Computed values

BEEF-vdW on rev-vdW-DF2 geometries gives an ordered monolayer of the amine C10H6F17N (R-NH2 → RNH2*, R = 1H,1H,2H,2H-perfluorodecyl) on clean AlN(10-10) surface (remark: not checked against measurements; a small difference, which magnifies errors; at one density or more, protons moved, so the layer isn't quite the equation's product) a differential reaction energy per molecule from 2.16 to 2.59 molecules/nm² (negative = favorable) of -3.7 eV and a differential reaction energy per molecule from 2.59 to 3.24 molecules/nm² (negative = favorable) of -3.2 eV. BEEF-vdW on rev-vdW-DF2 geometries predicts that an ordered monolayer of the carboxylic acid C13H26O2 (R-COOH → RCOO* + ½ H2, R = dodecyl) on clean iridium (111) surface (remark: not checked against measurements; a thicker slab probably binds a little more strongly; a small difference, which magnifies errors) has a differential reaction energy per molecule from 3.93 to 4.49 molecules/nm² (negative = favorable) of -1.5 eV and a differential reaction energy per molecule from 4.49 to 5.24 molecules/nm² (negative = favorable) of -1.9 eV. BEEF-vdW on rev-vdW-DF2 geometries gives an ordered monolayer of the phosphonic acid C6H7O3P (R-PO(OH)2 → RPO3* + H2, R = phenyl) on clean rhodium (111) surface (remark: not checked against measurements; a small difference, which magnifies errors) a differential reaction energy per molecule from 3.22 to 4.02 molecules/nm² (negative = favorable) of -0.9 eV and a differential reaction energy per molecule from 4.02 to 4.60 molecules/nm² (negative = favorable) of 1.4 eV. r2SCAN+rVV10 on rev-vdW-DF2 geometries gives an ordered monolayer of the thiol C11H25NS (R-SH → RS* + ½ H2, R = 11-aminoundecyl) on clean copper (100) surface (remark: not checked against measurements; without the metal adatoms that real thiolates bind; a small difference, which magnifies errors) a differential reaction energy per molecule from 3.94 to 4.51 molecules/nm² (negative = favorable) of -2.4 eV and a differential reaction energy per molecule from 4.51 to 5.26 molecules/nm² (negative = favorable) of -2.8 eV. optB88-vdW on rev-vdW-DF2 geometries predicts that an ordered monolayer of the carboxylic acid C11H5F17O2 (R-COOH → RCOO* + ½ H2, R = 1H,1H,2H,2H-perfluorodecyl) on clean palladium (111) surface (remark: not checked against measurements; r2SCAN+rVV10's magnetism here may be an artefact; a small difference, which magnifies errors; at one density or more, without spin, though the layer may be magnetic) has a differential reaction energy per molecule from 2.54 to 3.05 molecules/nm² (negative = favorable) of -1.9 eV. r2SCAN+rVV10 on rev-vdW-DF2 geometries predicts that an ordered monolayer of the thiol C12H23F3S (R-SH → RS* + H*, R = 12,12,12-trifluorododecyl, H* on a surface anion) on pristine (-111) facet of monoclinic-phase ZrO2 (remark: not checked against measurements; a small difference, which magnifies errors; at one density or more, protons moved, so the layer isn't quite the equation's product) has a differential reaction energy per molecule from 2.25 to 4.51 molecules/nm² (negative = favorable) of -1.4 eV. r2SCAN+rVV10 on rev-vdW-DF2 geometries predicts that an ordered monolayer of the amine C8H19N (R-NH2 → RNH2*, R = octyl) on bare wurtzite ZnO(10-10) (remark: not checked against measurements; a small difference, which magnifies errors) has a differential reaction energy per molecule from 2.98 to 3.98 molecules/nm² (negative = favorable) of -1.7 eV and a differential reaction energy per molecule from 3.98 to 4.47 molecules/nm² (negative = favorable) of -1.4 eV. rev-vdW-DF2 predicts that an ordered monolayer of the alcohol C10H5F17O (R-OH → RO* + H*, R = 1H,1H,2H,2H-perfluorodecyl, H* on a surface anion) on clean rutile GeO2(110) (remark: not checked against measurements; sensitive to the slab's thickness; a small difference, which magnifies errors; at one density or more, protons moved, so the layer isn't quite the equation's product) has a differential reaction energy per molecule from 2.80 to 3.74 molecules/nm² (negative = favorable) of -2.0 eV. rev-vdW-DF2 predicts that an ordered monolayer of the carboxylic acid C7H6O2 (R-COOH → RCOO* + ½ H2, R = phenyl) on bare W(110) (remark: not checked against measurements; a small difference, which magnifies errors; at one density or more, a carboxylate has bent over, and binds through its carbon too; at one density or more, a ring has leant over, and binds through its carbons) has a differential reaction energy per molecule from 3.54 to 4.04 molecules/nm² (negative = favorable) of -2.5 eV and a differential reaction energy per molecule from 4.04 to 4.72 molecules/nm² (negative = favorable) of -2.3 eV. BEEF-vdW on rev-vdW-DF2 geometries gives an ordered monolayer of the carboxylic acid C9H18O2 (R-COOH → RCOO* + ½ H2, R = octyl) on clean RuAl(110) surface (remark: not checked against measurements; r2SCAN+rVV10's magnetism here may be an artefact; a small difference, which magnifies errors) a differential reaction energy per molecule from 3.19 to 3.99 molecules/nm² (negative = favorable) of -1.9 eV and a differential reaction energy per molecule from 3.99 to 5.32 molecules/nm² (negative = favorable) of -0.7 eV. r2SCAN+rVV10 on rev-vdW-DF2 geometries gives an ordered monolayer of the carboxylic acid C7HF5O2 (R-COOH → RCOO* + ½ H2, R = pentafluorophenyl) on clean ruthenium (0001) surface (remark: not checked against measurements; a small difference, which magnifies errors) a differential reaction energy per molecule from 2.65 to 3.17 molecules/nm² (negative = favorable) of -2.7 eV and a differential reaction energy per molecule from 3.17 to 3.97 molecules/nm² (negative = favorable) of -2.4 eV. BEEF-vdW on rev-vdW-DF2 geometries gives an ordered monolayer of the phosphonic acid C18H39O3P (R-PO(OH)2 → RPO3H* + ½ H2, R = octadecyl) on bare Ta(110) (remark: not checked against measurements; a small difference, which magnifies errors) a differential reaction energy per molecule from 4.35 to 5.21 molecules/nm² (negative = favorable) of -1.9 eV. BEEF-vdW on rev-vdW-DF2 geometries gives an ordered monolayer of the carboxylic acid C9H18O2 (R-COOH → RCOO* + H*, R = octyl, H* on a surface anion) on bare rutile TiO2(110) (remark: not checked against measurements; sensitive to the slab's thickness; a small difference, which magnifies errors; at one density or more, not every molecule is bonded to the surface; at one density or more, protons moved, so the layer isn't quite the equation's product) a differential reaction energy per molecule from 3.49 to 5.23 molecules/nm² (negative = favorable) of -0.9 eV. BEEF-vdW on rev-vdW-DF2 geometries gives an ordered monolayer of the phosphonic acid C12H11O3P (R-PO(OH)2 → RPO3H* + ½ H2, R = biphenyl-4-yl) on clean aluminum (111) surface (remark: not checked against measurements; a thicker slab binds a little more weakly; a small difference, which magnifies errors; at one density or more, a proton has passed between the heads, so the equation gives their average form) a differential reaction energy per molecule from 3.63 to 4.15 molecules/nm² (negative = favorable) of -0.9 eV and a differential reaction energy per molecule from 4.15 to 4.84 molecules/nm² (negative = favorable) of -0.9 eV. optB88-vdW on rev-vdW-DF2 geometries predicts that an ordered monolayer of the carboxylic acid C13H10O2 (R-COOH → RCOO* + ½ H2, R = biphenyl-4-yl) on clean gold (111) surface (remark: not checked against measurements; without the herringbone reconstruction; a small difference, which magnifies errors) has a differential reaction energy per molecule from 3.43 to 3.92 molecules/nm² (negative = favorable) of -0.6 eV and a differential reaction energy per molecule from 3.92 to 4.58 molecules/nm² (negative = favorable) of -1.8 eV. optB88-vdW on rev-vdW-DF2 geometries predicts that an ordered monolayer of the sulfonic acid C4H10O3S (R-SO3H → RSO3* + H*, R = butyl, H* on a surface anion) on clean rutile SnO2(110) (remark: not checked against measurements; sensitive to the slab's thickness; a small difference, which magnifies errors; at one density or more, not every molecule is bonded to the surface) has a differential reaction energy per molecule from 3.11 to 4.66 molecules/nm² (negative = favorable) of -1.5 eV. rev-vdW-DF2 predicts that an ordered monolayer of the aminosilane C8H21NSi (O-H* + R-SiMe2(NMe2) → O-SiMe2R* + HNMe2, R = butyl) on hydroxylated alpha-phase Al2O3 (1-102) carrying terminal OH at 4.1 nm⁻² and bridging OH at 4.1 nm⁻² (remark: not checked against measurements; a small difference, which magnifies errors) has a differential reaction energy per molecule from 2.05 to 2.74 molecules/nm² (negative = favorable) of -0.7 eV. rev-vdW-DF2 predicts that an ordered monolayer of the carboxylic acid C12H25NO2 (R-COOH → RCOO* + H*, R = 11-aminoundecyl, H* on a surface anion) on clean GaN(10-10) surface (remark: not checked against measurements; a small difference, which magnifies errors) has a differential reaction energy per molecule from 2.43 to 3.04 molecules/nm² (negative = favorable) of -4.6 eV and a differential reaction energy per molecule from 3.04 to 4.06 molecules/nm² (negative = favorable) of -3.0 eV. optB88-vdW on rev-vdW-DF2 geometries gives an ordered monolayer of the carboxylic acid C7HF5O2 (R-COOH → RCOO* + ½ H2, R = pentafluorophenyl) on clean platinum (111) surface (remark: not checked against measurements; a small difference, which magnifies errors) a differential reaction energy per molecule from 3.00 to 3.75 molecules/nm² (negative = favorable) of -1.9 eV and a differential reaction energy per molecule from 3.75 to 4.28 molecules/nm² (negative = favorable) of -1.5 eV. r2SCAN+rVV10 on rev-vdW-DF2 geometries predicts that an ordered monolayer of the amine C12H27N (R-NH2 → RNH2*, R = dodecyl) on bare RuO2(110) (remark: not checked against measurements; r2SCAN+rVV10's magnetism here may be an artefact; a small difference, which magnifies errors; at one density or more, not every molecule is bonded to the surface; at one density or more, without spin, though the layer may be magnetic) has a differential reaction energy per molecule from 3.40 to 5.10 molecules/nm² (negative = favorable) of -1.0 eV. rev-vdW-DF2 gives an ordered monolayer of the thiol C8H18S (R-SH → RS* + ½ H2, R = octyl) on clean nickel (111) surface (remark: not checked against measurements; a small difference, which magnifies errors) a differential reaction energy per molecule from 3.85 to 4.81 molecules/nm² (negative = favorable) of -2.1 eV and a differential reaction energy per molecule from 4.81 to 5.50 molecules/nm² (negative = favorable) of -2.5 eV. rev-vdW-DF2 gives an ordered monolayer of the amine C4H11N (R-NH2 → RNH2*, R = butyl) on bare tetragonal SrTiO3(001), TiO2-ended (remark: not checked against measurements; a small difference, which magnifies errors) a differential reaction energy per molecule from 3.30 to 4.95 molecules/nm² (negative = favorable) of -1.0 eV. rev-vdW-DF2 gives an ordered monolayer of the thiol C4H10S (R-SH → RS* + H*, R = butyl, H* on a surface anion) on clean β-Ga2O3 (010) surface (remark: not checked against measurements; the uncoated surface has a lower, rebuilt form; a small difference, which magnifies errors) a differential reaction energy per molecule from 1.46 to 2.91 molecules/nm² (negative = favorable) of -2.1 eV and a differential reaction energy per molecule from 2.91 to 4.37 molecules/nm² (negative = favorable) of -1.5 eV. rev-vdW-DF2 predicts that an ordered monolayer of the carboxylic acid C7H5F9O2 (R-COOH → RCOO* + H*, R = 1H,1H,2H,2H-perfluorohexyl, H* on a surface anion) on bare monoclinic HfO2(001) (remark: not checked against measurements; the surface may rebuild to a lower form; a small difference, which magnifies errors; at one density or more, includes a rearrangement of the surface) has a differential reaction energy per molecule from 1.90 to 2.53 molecules/nm² (negative = favorable) of -2.5 eV and a differential reaction energy per molecule from 2.53 to 3.79 molecules/nm² (negative = favorable) of -2.2 eV. BEEF-vdW on rev-vdW-DF2 geometries gives an ordered monolayer of the thiol C18H38S (R-SH → RS* + ½ H2, R = octadecyl) on theta-TaN(0001) terminated by Ta (remark: not checked against measurements; the uncoated surface has a lower, rebuilt form; a small difference, which magnifies errors) a differential reaction energy per molecule from 3.84 to 4.48 molecules/nm² (negative = favorable) of -3.4 eV and a differential reaction energy per molecule from 4.48 to 5.38 molecules/nm² (negative = favorable) of -1.8 eV. rev-vdW-DF2 gives an ordered monolayer of the sulfonic acid C4H10O3S (R-SO3H → RSO3* + H*, R = butyl, H* on a surface anion) on bare hex-La2O3(0001) (remark: not checked against measurements; a small difference, which magnifies errors; at one density or more, includes a rearrangement of the surface) a differential reaction energy per molecule from 2.99 to 3.74 molecules/nm² (negative = favorable) of -2.9 eV and a differential reaction energy per molecule from 3.74 to 4.99 molecules/nm² (negative = favorable) of -0.7 eV. optB88-vdW on rev-vdW-DF2 geometries predicts that an ordered monolayer of the alkyne C20H38 (C-H* + R-C≡CH → C-CH=CHR*, R = octadecyl) on diamond(111), with one H on each top C atom (remark: not checked against measurements; a small difference, which magnifies errors) has a differential reaction energy per molecule from 3.65 to 4.56 molecules/nm² (negative = favorable) of -3.5 eV and a differential reaction energy per molecule from 4.56 to 5.21 molecules/nm² (negative = favorable) of -3.6 eV. BEEF-vdW on rev-vdW-DF2 geometries gives an ordered monolayer of the alkyne C14H26 (Ge-H* + R-C≡CH → Ge-CH=CHR*, R = dodecyl) on H–Ge(111) (one H on each surface Ge) (remark: not checked against measurements; a small difference, which magnifies errors) a differential reaction energy per molecule from 3.61 to 4.81 molecules/nm² (negative = favorable) of -2.5 eV. rev-vdW-DF2 gives an ordered monolayer of the aminosilane C15H36N2Si (O-H* + R-SiMe2(NMe2) → O-SiMe2R* + HNMe2, R = 11-aminoundecyl) on α-quartz SiO2(0001) with 9.7 geminal silanols per nm² (remark: not checked against measurements; a small difference, which magnifies errors) a differential reaction energy per molecule from 1.95 to 2.44 molecules/nm² (negative = favorable) of -0.9 eV and a differential reaction energy per molecule from 2.44 to 3.25 molecules/nm² (negative = favorable) of -0.2 eV. optB88-vdW on rev-vdW-DF2 geometries predicts that an ordered monolayer of the phosphonic acid C6H2F5O3P (R-PO(OH)2 → RPO3H* + ½ H2, R = pentafluorophenyl) on clean silver (111) surface (remark: not checked against measurements; a small difference, which magnifies errors) has a differential reaction energy per molecule from 2.78 to 3.47 molecules/nm² (negative = favorable) of -2.5 eV and a differential reaction energy per molecule from 3.47 to 3.97 molecules/nm² (negative = favorable) of -2.0 eV. BEEF-vdW on rev-vdW-DF2 geometries gives an ordered monolayer of the phosphonic acid C11H23O3P (R-PO(OH)2 → RPO3H* + ½ H2, R = undec-10-enyl) on clean TiN(100) surface (remark: not checked against measurements; a small difference, which magnifies errors) a differential reaction energy per molecule from 3.20 to 3.74 molecules/nm² (negative = favorable) of -3.4 eV and a differential reaction energy per molecule from 3.74 to 4.48 molecules/nm² (negative = favorable) of -1.9 eV. optB88-vdW on rev-vdW-DF2 geometries predicts that an ordered monolayer of the sulfonic acid C18H38O3S (R-SO3H → RSO3* + H*, R = octadecyl, H* on a surface anion) on clean MgO(100) surface (remark: not checked against measurements; a small difference, which magnifies errors) has a differential reaction energy per molecule from 3.25 to 3.79 molecules/nm² (negative = favorable) of -2.3 eV and a differential reaction energy per molecule from 3.79 to 4.55 molecules/nm² (negative = favorable) of -5.9 eV.